Within r2SCAN, an O atom (bonded to 4 In; 3.66 Å from the defect) at an O vacancy holding one H (charge +1; as H on metal; the missing O was bonded to 4 In; nearest metals In at 2.0 Å, In at 2.4 Å, In at 2.5 Å, In at 2.6 Å and In at 3.2 Å) in non-crystalline In-Ga oxide of metal composition In:Ga = 3:1 (remark: not checked against measurements; a learned potential made the glass; without the cell's charged background, about 0.2 eV higher per unit of positive charge; with the core hole its sign may differ) is found to have an O 1s binding energy shift in the initial-state approximation, relative to the O mean in the pristine film of 0.32 eV and an initial-state O 1s core-level binding energy shift relative to the same atom in the defect-free structure of -0.04 eV. An O atom (neighbours Ga at 1.83 Å (which has 4 O), Ga at 1.87 Å (5 O), Ga at 1.96 Å (5 O)) in amorphous multicomponent oxide with In, Ga and Zn cations in a mole ratio of 1:3:2 (quenched structure 1, no defects) was studied in r2SCAN (remark: not checked against measurements; a learned potential made the glass), where its O 1s binding energy shift in the initial-state approximation, relative to the O mean in the pristine film equals -0.33 eV. An O atom (bonded to 2 In and 1 Zn; 3.84 Å from the defect) at interstitial H (charge -1; as a hydroxyl; nearest metals Zn at 2.4 Å, Zn at 2.5 Å, In at 2.8 Å, In at 2.9 Å and In at 2.9 Å) in amorphous In-Ga-Zn oxide (In:Ga:Zn = 2:2:1) was studied in r2SCAN (remark: not checked against measurements; a learned potential made the glass; metals trap two of the electrons, and in HSE06 such forms are almost never as stable as charge +1; includes a lasting rearrangement of the glass; without the cell's charged background, about 0.2 eV higher per unit of positive charge; with the core hole its sign may differ), where its O 1s binding energy shift in the initial-state approximation, relative to the O mean in the pristine film equals -0.70 eV and its initial-state O 1s core-level binding energy shift relative to the same atom in the defect-free structure equals -0.03 eV. An O atom (bonded to 2 In, 1 Ga and 1 Zn; 2.87 Å from the defect) at an O vacancy holding one H (charge -1; as H on metal; the missing O was bonded to 2 In, 1 Ga and 1 Zn; nearest metals Zn at 2.1 Å, Ga at 2.2 Å, In at 2.6 Å, Ga at 3.2 Å and In at 3.2 Å) in low-density a-InGaZnO4 (ρ = 4.75 g/cm³) was studied in r2SCAN (remark: not checked against measurements; a learned potential made the glass; it may ionize in a larger cell; metals trap two of the electrons, and in HSE06 such forms are almost never as stable as charge +1; includes a lasting rearrangement of the glass; without the cell's charged background, about 0.2 eV higher per unit of positive charge; with the core hole its sign may differ), where its O 1s binding energy shift in the initial-state approximation, relative to the O mean in the pristine film equals 0.04 eV and its initial-state O 1s core-level binding energy shift relative to the same atom in the defect-free structure equals 0.07 eV. An O atom (neighbours Zn at 1.90 Å (which has 4 O), Zn at 1.96 Å (4 O), In at 2.18 Å (5 O), In at 2.44 Å (6 O); 1.56 Å from the defect) at an O vacancy (charge +2; the missing O was bonded to 3 In and 2 Zn; nearest metals In at 2.0 Å, In at 2.4 Å, Zn at 2.5 Å, Zn at 2.7 Å and In at 2.7 Å) in non-crystalline In-Zn oxide of metal composition In:Zn = 1:1 was studied in r2SCAN (remark: not checked against measurements; a learned potential made the glass; without the cell's charged background, about 0.2 eV higher per unit of positive charge; with the core hole its sign may differ), where its O 1s binding energy shift in the initial-state approximation, relative to the O mean in the pristine film equals 0.25 eV and its initial-state O 1s core-level binding energy shift relative to the same atom in the defect-free structure equals 0.46 eV. An O atom (bonded to 2 Ga and 1 Zn; 2.97 Å from the defect) at an O vacancy holding one H (charge +1; as H on metal; the missing O was bonded to 1 Ga and 2 Zn; nearest metals Ga at 1.9 Å, Zn at 2.0 Å, Zn at 2.6 Å, Zn at 2.8 Å and Zn at 2.9 Å) in amorphous Ga-Zn oxide (Ga:Zn = 1:5) was studied in r2SCAN (remark: not checked against measurements; a learned potential made the glass; includes a lasting rearrangement of the glass; without the cell's charged background, about 0.2 eV higher per unit of positive charge; with the core hole its sign may differ), where its O 1s binding energy shift in the initial-state approximation, relative to the O mean in the pristine film equals 0.41 eV and its initial-state O 1s core-level binding energy shift relative to the same atom in the defect-free structure equals 0.21 eV. The model's only O atom bonded to one Ge and one H in the amorphous GeO2 in a stack of GeO2/Ge(110) was studied in PBEsol on HSE06 geometries (remark: atoms' shifts narrowly missed their lab check; one small model of the interface), where its initial-state O 1s chemical shift referenced to the mean peak position inside the amorphous GeO2 layer equals -0.52 eV. An O atom (bonded to 2 In and 1 Zn; 3.82 Å from the defect) at interstitial H (charge -1; as H on metal; nearest metals In at 1.9 Å, In at 1.9 Å, In at 3.1 Å, Zn at 3.1 Å and Zn at 3.2 Å) in non-crystalline In-Zn oxide of metal composition In:Zn = 1:2 was studied in r2SCAN (remark: not checked against measurements; a learned potential made the glass; usually not the lowest form at this charge; without the cell's charged background, about 0.2 eV higher per unit of positive charge; with the core hole its sign may differ), where its O 1s binding energy shift in the initial-state approximation, relative to the O mean in the pristine film equals -0.63 eV and its initial-state O 1s core-level binding energy shift relative to the same atom in the defect-free structure equals -0.01 eV.